Computed values

Crystal & Symmetry & System & Functional & Remark & Result \\
\hline
chromium silicon telluride & No. 148 & substitutional Al on the Si site, 1 of 6 replaced & r2SCAN meta-GGA & doubtful: the moment doesn't fit the electron count, so bands are partly filled on this k-mesh & net spin magnetic moment per cell 17.88 μ_B; maximum spin magnetic moment on a single atom 3.304 μ_B \\
Y2O3 & R-3c & neutral H interstitial, 30-atom cell & r2SCAN meta-GGA & - & net spin magnetic moment per cell 1 μ_B; maximum spin magnetic moment on a single atom 0.409 μ_B \\
lanthanum aluminate & No. 74 & substitutional Zr on the La site, 1 of 8 replaced & DFT (PBEsol) & - & net spin magnetic moment per cell 0.999 μ_B \\
ordered Si₀.₅Ge₂.₅N₄ & No. 6 & neutral Ge monovacancy (site 3 of 5), 28-atom supercell & r2SCAN meta-GGA & - & net spin magnetic moment per cell 4 μ_B \\
S₈Sn₃Ti & No. 166 & substitutional P on the S site (next to 2 Sn and 1 Ti), 1 of 16 replaced & DFT (PBEsol) & doubtful: the moment doesn't fit the electron count, so bands are partly filled on this k-mesh & net spin magnetic moment per cell 0.778 μ_B; maximum spin magnetic moment on a single atom 0.281 μ_B \\
In₃P₂Sb & No. 156 & neutral Sb monovacancy, 24-atom supercell & DFT (PBEsol) & doubtful & net spin magnetic moment per cell 0.441 μ_B; maximum spin magnetic moment on a single atom 0.045 μ_B \\
MgSe₄SnZn & No. 82 & substitutional Au on the Mg site, 1 of 5 replaced & DFT (PBEsol) & doubtful: the moment doesn't fit the electron count, so bands are partly filled on this k-mesh & net spin magnetic moment per cell 0.859 μ_B; maximum spin magnetic moment on a single atom 0.161 μ_B \\
Al₃N₇Sc₄ & No. 166 & substitutional Zn on the Al site (site 2 of 2), dopant: Zn, 11.1% & r2SCAN meta-GGA & doubtful: the moment doesn't fit the electron count, so bands are partly filled on this k-mesh & net spin magnetic moment per cell 0.611 μ_B; maximum spin magnetic moment on a single atom 0.056 μ_B \\
wurtzite GaN & P63mc & Fe substituting for Ga, 1 in 24 & DFT (PBE) & - & net spin magnetic moment per cell 5 μ_B; maximum spin magnetic moment on a single atom 3.667 μ_B \\
Li3BN2 & I41/amd & Si substituting for N, 1 in 8 & RPBE & doubtful: the moment doesn't fit the electron count, so bands are partly filled on this k-mesh & net spin magnetic moment per cell 0.500 μ_B; maximum spin magnetic moment on a single atom 0.101 μ_B \\
aluminum monosulfide & - & substitutional Cd on the Al site in a sheet, 1 of 18 replaced & DFT (PBEsol) & doubtful & net spin magnetic moment per cell 1 μ_B \\
ordered MgS₀.₈₇₅Se₀.₁₂₅ & No. 156 & substitutional P on the S site (site 3 of 7), dopant: P, 4.76% & mBJ & - & net spin magnetic moment per cell 1 μ_B; maximum spin magnetic moment on a single atom 0.372 μ_B \\
In3Al2P2As3 & Cm & neutral Al vacancy (site 2 of 2), 30-atom cell & DFT-LDA & doubtful: the moment doesn't fit the electron count, so bands are partly filled on this k-mesh & net spin magnetic moment per cell 1.58 μ_B; maximum spin magnetic moment on a single atom 0.409 μ_B \\
ordered K₁.₅Na₁.₅BS₃ & No. 2 & neutral Na monovacancy (8-fold site), 28-atom supercell & DFT (PBEsol) & doubtful & net spin magnetic moment per cell 0.281 μ_B; maximum spin magnetic moment on a single atom 0.090 μ_B \\
Li2HgI4 & P-42m & neutral Hg vacancy, 28-atom cell & DFT (PBE) & - & net spin magnetic moment per cell 2 μ_B; maximum spin magnetic moment on a single atom 0.303 μ_B \\
Al₄O₈Si & No. 12 & substitutional N on the O site (next to 4 Al), dopant: N, 6.25% & LAK & - & net spin magnetic moment per cell 1 μ_B; maximum spin magnetic moment on a single atom 0.534 μ_B \\
ordered In₀.₃₇₅Al₀.₆₂₅P & No. 8 & substitutional Hg on the Al site (site 4 of 5), 1 of 10 replaced & DFT-LDA & doubtful & net spin magnetic moment per cell 0.218 μ_B; maximum spin magnetic moment on a single atom 0.088 μ_B \\
ordered Mg₀.₂₅Cd₀.₅Zn₀.₂₅O & No. 38 & neutral Zn monovacancy, 32-atom supercell & DFT (PBEsol) & - & net spin magnetic moment per cell 2 μ_B; maximum spin magnetic moment on a single atom 0.322 μ_B \\
ordered In₀.₂Ga₀.₈P & No. 44 & neutral P monovacancy (next to 2 Ga and 2 In), 30-atom supercell & DFT (PBE) & doubtful & net spin magnetic moment per cell 0.335 μ_B; maximum spin magnetic moment on a single atom 0.035 μ_B \\
CdS₃Se₃Zn₅ & No. 156 & substitutional Ga on the Zn site (site 3 of 5), dopant: Ga, 5% & DFT (PBEsol) & doubtful: the moment doesn't fit the electron count, so bands are partly filled on this k-mesh & net spin magnetic moment per cell 0.558 μ_B; maximum spin magnetic moment on a single atom 0.138 μ_B \\
Al₂As₃B & No. 156 & substitutional Si on the B site (site 2 of 2), 1 of 6 replaced & DFT (PBEsol) & doubtful & net spin magnetic moment per cell 0.375 μ_B; maximum spin magnetic moment on a single atom 0.050 μ_B \\
O₈ScSi₂Ta & No. 119 & substitutional Al on the Si site (site 1 of 2), dopant: Al, 25% & r2SCAN meta-GGA & - & net spin magnetic moment per cell 1 μ_B; maximum spin magnetic moment on a single atom 0.153 μ_B \\
ordered MgGa₁.₅Al₀.₅O₄ & No. 44 & neutral Ga monovacancy (6-fold site), 28-atom supercell & r2SCAN meta-GGA & - & net spin magnetic moment per cell 3 μ_B; maximum spin magnetic moment on a single atom 0.341 μ_B \\
ordered In₀.₅Ga₀.₂₅Al₀.₂₅Sb & No. 115 & substitutional Ti on the Ga site, 1 of 4 replaced & r2SCAN meta-GGA & - & net spin magnetic moment per cell 1 μ_B; maximum spin magnetic moment on a single atom 0.880 μ_B \\
orthorhombic magnesium silicon nitride & No. 33 & substitutional Ga on the Si site, 1 of 8 replaced & RPBE & doubtful: the moment doesn't fit the electron count, so bands are partly filled on this k-mesh & net spin magnetic moment per cell 0.852 μ_B; maximum spin magnetic moment on a single atom 0.118 μ_B \\
Suzuki phase CdCl₈Na₆ & - & neutral Na monovacancy, 30-atom supercell & vdW-DF & doubtful & net spin magnetic moment per cell 1 μ_B \\
MoSeTe & No. 186 & neutral Mo monovacancy, 24-atom supercell & rev-vdW-DF2 & doubtful & net spin magnetic moment per cell 0.445 μ_B; maximum spin magnetic moment on a single atom 0.083 μ_B \\
TiO2 & P3121 & neutral Ti vacancy, 27-atom cell & DFT (PBE) & - & net spin magnetic moment per cell 2 μ_B; maximum spin magnetic moment on a single atom 0.295 μ_B \\
potassium tetrachloropalladate(II) & No. 123 & neutral K monovacancy, (001)-oriented, in-plane biaxial strain of +0.75%, supercell size 28 atoms & vdW-DF-cx & - & net spin magnetic moment per cell 1 μ_B; maximum spin magnetic moment on a single atom 0.130 μ_B \\
NbPS₄ & No. 82 & substitutional Mo on the Nb site, 1 of 8 replaced & DFT (PBEsol) & doubtful & net spin magnetic moment per cell 1 μ_B \\
Ga2BiSe4 & P4/nnc & neutral Ga vacancy (site 1 of 2), 28-atom cell & r2SCAN meta-GGA & doubtful: the moment doesn't fit the electron count, so bands are partly filled on this k-mesh & net spin magnetic moment per cell 0.882 μ_B; maximum spin magnetic moment on a single atom 0.069 μ_B \\
Al3GaO6 & R-3 & neutral Al vacancy (site 1 of 2), 40-atom cell & DFT (PBE) & - & net spin magnetic moment per cell 3 μ_B; maximum spin magnetic moment on a single atom 0.265 μ_B \\